DFT results

Q: What does LDA give for a (001) film of ZrNi (about 8 Å thick, with Pt for the outermost Ni)?
A: The DOS within ~0.2 eV of E<sub>F</sub> is 0.913 states/eV per atom.

Q: What does PBE+D3(BJ) give for a nanosheet of indium telluride (In<sub>2</sub>Te<sub>3</sub>) in No. 166 (N = 2 layers)?
A: The DOS within ~0.2 eV of E<sub>F</sub> is 0.339 states/eV per atom.

Q: What does PBEsol give for a (110) slab of RuRhGa<sub>2</sub> intermetallic in No. 225 (10.6 Å thick layer)?
A: The DOS within ~0.2 eV of E<sub>F</sub> is 0.476 states/eV per atom.

Q: What does r²SCAN give for a (111) slab of L12 GaFe<sub>3</sub> (6.3 Å thick layer)?
A: The DOS within ~0.2 eV of E<sub>F</sub> is 0.719 states/eV per atom, the spin polarization near the Fermi level is -70.11 % and the largest local magnetic moment (spin contribution) is 2.859 μ_B.

Task: estimate the r²SCAN result for a (010) slab of Ni<sub>2</sub>GeSi in No. 26 (11.2 Å thick layer).
Answer: DOS within ~0.2 eV of E<sub>F</sub> 0.472 states/eV per atom

Task: estimate the AM05 result for a (001) slab of Ag<sub>2</sub>CuAl<sub>2</sub> intermetallic in No. 71 (6.8 Å thick layer) (remark: doubtful).
Answer: DOS within ~0.2 eV of E<sub>F</sub> 0.500 states/eV per atom

Task: estimate the r²SCAN result for TaVRu2 in P4/mmm.
Answer: DOS within ~0.2 eV of E<sub>F</sub> 0.863 states/eV per atom and average Fermi velocity 3.693 10⁵ m/s

Task: estimate the PBEsol result for the (11-20) surface of V2CSi in R-3m (7.2 Å film).
Answer: DOS within ~0.2 eV of E<sub>F</sub> 0.924 states/eV per atom

Task: estimate the PBE result for a thin film exposing the (110) face of NiAl intermetallic (ca. 12 Å thick).
Answer: DOS within ~0.2 eV of E<sub>F</sub> 0.476 states/eV per atom

Q: What does r²SCAN give for MnP-type PdSi?
A: The DOS within ~0.2 eV of E<sub>F</sub> is 0.270 states/eV per atom.

Task: estimate the PBE result for a (100) slab of vanadium cobalt silicide (VCoSi) in No. 62 (6.0 Å thick layer) (remark: doubtful).
Answer: DOS within ~0.2 eV of E<sub>F</sub> 0.858 states/eV per atom

Task: estimate the PBEsol result for β-Sn in I41/amd.
Answer: DOS within ~0.2 eV of E<sub>F</sub> 0.471 states/eV per atom and average Fermi velocity 12.85 10⁵ m/s

Task: estimate the PBEsol result for a (0001) slab of C40 NbSi<sub>2</sub> in No. 180 (4.4 Å thick layer).
Answer: DOS within ~0.2 eV of E<sub>F</sub> 0.558 states/eV per atom

Task: estimate the LDA result for a (001) slab of vanadium silicide (VSi<sub>2</sub>) in No. 70 (12.5 Å thick layer).
Answer: DOS within ~0.2 eV of E<sub>F</sub> 0.729 states/eV per atom

Task: estimate the PBE result for titanium iridium silicide (TiIrSi<sub>2</sub>) in No. 26.
Answer: DOS within ~0.2 eV of E<sub>F</sub> 0.618 states/eV per atom

Task: estimate the PBE result for CoPt2Ni3 in C2/m.
Answer: DOS within ~0.2 eV of E<sub>F</sub> 1.295 states/eV per atom, spin polarization near the Fermi level -70.35 % and largest local magnetic moment (spin contribution) 1.930 μ_B

Q: What does WC give for a thin film exposing the (001) face of Cu (ca. 7 Å thick)?
A: The DOS within ~0.2 eV of E<sub>F</sub> is 0.365 states/eV per atom.

Q: What does r²SCAN give for a (001) slab of Ag (8.1 Å thick layer)?
A: The DOS within ~0.2 eV of E<sub>F</sub> is 0.265 states/eV per atom.

Q: What does PBEsol give for the (010) surface of AuAg in Pmmn (12.1 Å film)?
A: The DOS within ~0.2 eV of E<sub>F</sub> is 0.321 states/eV per atom.

Task: estimate the PBEsol result for a (0001) slab of WMo<sub>3</sub> intermetallic in No. 166 (5.5 Å thick layer).
Answer: DOS within ~0.2 eV of E<sub>F</sub> 1.109 states/eV per atom

Task: estimate the PBEsol result for a thin film exposing the (001) face of FeCo<sub>2</sub> intermetallic (t<sub>film</sub> ≈ 8 Å, surface ∥ parent {0001}_hex, Ru replacing the outermost Fe).
Answer: DOS within ~0.2 eV of E<sub>F</sub> 1.136 states/eV per atom, spin polarization near the Fermi level 0.36 % and largest local magnetic moment (spin contribution) 2.215 μ_B

Q: What does PBEsol give for a (10-10) slab of NiFe intermetallic in No. 166 (3.6 Å thick layer)?
A: The DOS within ~0.2 eV of E<sub>F</sub> is 1.176 states/eV per atom, the spin polarization near the Fermi level is -70.34 % and the largest local magnetic moment (spin contribution) is 2.849 μ_B.

Task: estimate the PBEsol result for a (010) slab of TaMo intermetallic in No. 65 (14.0 Å thick layer).
Answer: DOS within ~0.2 eV of E<sub>F</sub> 0.790 states/eV per atom

Task: estimate the PBEsol result for a (11-20) slab of hafnium tantalum nitride (HfTaN<sub>2</sub>) in No. 187 (6.0 Å thick layer).
Answer: DOS within ~0.2 eV of E<sub>F</sub> 0.438 states/eV per atom